Calculations on O on N's site in Si2N2O (space group Cmc21) (charge -2, spin 1/2, about C1 symmetry, nucleus: Si with 1 O at 1.71 Å and 2 N at 1.78 to 1.82 Å, 2.58 Å from the atom with the most spin) with r2SCAN on HSE06 geometries (remark: this charge is never the stable one) yield a spin density integrated over the atom's Voronoi cell of 0.173 electrons. With RPBE//r2SCAN+rVV10, we obtain for the reaction MoCl5 → MoCl4* + Cl* (dissociative adsorption) on bare Ru(0001) (1.01 nm² cell) (remark: r2SCAN+rVV10 missed its lab check on barriers; its electronic state is in doubt; other bonds change too) a reverse barrier height Eb,rev of 0.61 eV. With ωB97M-V/SMD//B3LYP-D4, we obtain for the first intermediate in the aqueous cleavage of the Si-O bond of Si(OH)F2-OSiH3 (a cluster model of SiO2) by water (helped by HF) (3 further explicit waters, etchant at 1 mol/L, associative path; at this point: adduct) a Wiberg bond index of the Si–O bond to the leaving group of 0.70, an IAO-derived charge of the silicon center of 1.98 e and a partial charge on the leaving oxygen from intrinsic atomic orbital analysis of -1.03 e. Calculations on BF3 adsorbed on Rh(211) with rev-vdW-DF2 yield a largest F-B bond length inside the adsorbate of 1.33 Å. Calculations on the elementary step Al(CH3)ClI* → Al(CH3)Cl* + I* on the Al-terminated (110) surface of γ-TiAl with rev-vdW-DF2 (remark: this method puts whole depositions too far uphill) yield a reaction energy with each species adsorbed separately of 0.02 eV. With r2SCAN+rVV10, we obtain for the reaction H2O(g) → OH* + H* (dissociative adsorption; OH goes to the In atom and H to the P atom) at two top atoms that surface each other across a trough (bare In and bare P) on bare InP (110) surface (1.47 nm² cell) an out-of-plane dipole moment change per cell from the starting surface to the transition state (outward positive) of 0.15 e Å and a change in the cell's outward dipole (with the products adsorbed, from the surface before the step) of 0.09 e Å. With DFT-r2SCAN, we obtain for an O atom (bonded to 3 Ga; 2.81 Å from the defect) at interstitial H (charge -1; as H on metal; nearest metals Ga at 1.6 Å, Ga at 2.1 Å, Ga at 3.0 Å, Ga at 3.1 Å and Zn at 3.3 Å) in amorphous Ga-Zn oxide (Ga:Zn = 5:1) (remark: such values missed their lab check; a learned potential made the glass; usually not the lowest form at this charge; includes a lasting rearrangement of the glass) a ¹⁷O C_Q of 5.18 MHz and an EFG tensor asymmetry of 0.23. With harmonic transition-state theory on r2SCAN+rVV10//rev-vdW-DF2, we obtain for CH3C(CH3)NH* dissociation to CH3C(CH3)N* + H* at the (110) surface of tungsten (remark: the same calculation in rev-vdW-DF2 missed its lab check on barriers) a log10 k_fwd (s⁻¹) at 200 °C of 8.1, a log10 k_fwd (s⁻¹) at 300 °C of 9.0, a log10 k_fwd (s⁻¹) at 400 °C of 9.7, a 300 °C reverse rate constant per site at unit coverages, log10(k/s⁻¹) of -2.7 and a log10 of the reaction probability per gas-surface collision at 300 °C of 0.0. Calculations on the reaction O-H* + BMe3 → O-BMe2* + CH4 (first ligand exchange) on α-cristobalite SiO2(101) at a hydroxyl coverage of 4.9 nm⁻² (one OH per silanol Si) (1.63 nm² cell) with r2SCAN+rVV10 (remark: charges from the smooth valence density) yield an atoms-in-molecules (Bader) charge on the reacting oxygen in the activated complex of -1.49 e, an atoms-in-molecules (Bader) charge on the reacting hydrogen in the activated complex of 0.47 e, an atoms-in-molecules (Bader) charge on the reacting boron in the activated complex of 2.01 e and an atoms-in-molecules (Bader) charge on the reacting carbon in the activated complex of -0.67 e. With HSE06 ΔSCF on r2SCAN geometries, we obtain for the O-N pair (O_As–N_As) in gallium(III) arsenide (charge +1, atom: N with 4 Ga at 1.97 to 2.11 Å, part of the defect) (remark: such values missed their lab check; one k-point can split like atoms by about 0.3 eV) a N 1s XPS chemical shift vs. N on the As site (q = 0) of 0.35 eV. With scalar-relativistic r2SCAN, we obtain for a neutral Si atom interacting with a neutral Cl atom in vacuum (lowest electronic state found, spin-unrestricted) a S² expectation value at an internuclear distance of 0.125 Å of 0.75, a S² expectation value at an internuclear distance of 0.15 Å of 0.75, a S² expectation value at an internuclear distance of 0.2 Å of 0.75, a S² expectation value at an internuclear distance of 0.25 Å of 0.75, a S² expectation value at an internuclear distance of 0.3 Å of 0.76 and a S² expectation value at an internuclear distance of 0.35 Å of 0.75. Calculations on the gas-phase dissociative electron attachment e⁻ + AsH2(SiH3) → AsH(SiH3)⁻ + H with B2GP-PLYP-D3(BJ)//ωB97X-D3(BJ) (remark: not checked against measurements) yield a thermodynamic threshold (T = 0 K) of 1.35 eV.